Calculated properties

PBEsol gives NaGeCl₃ (R3c) (+0.75% biaxial strain in the (0001) plane) a strain energy per atom of 0.177 meV atom⁻¹ and an average in-plane normal stress (+ tensile, − compressive) of 0.138 GPa. LDA gives BaPt₂Cu₃ (P6/mmm) a ΔH_f of -0.26 eV per atom. PBEsol predicts that Sr₂CdBi₂ (Cmc2₁) (on the lattice of Sr2CdSb2) has a lowest q = 0 optical phonon frequency ν_opt (minus sign if imaginary) of 36.89 cm^-1. r2SCAN+SOC predicts that ordered In₀.₅Ga₀.₂₅Al₀.₂₅As (I4̄) (remark: doubtful: it includes the strain energy of another functional's geometry) has a ΔH_f of -0.47 eV per atom.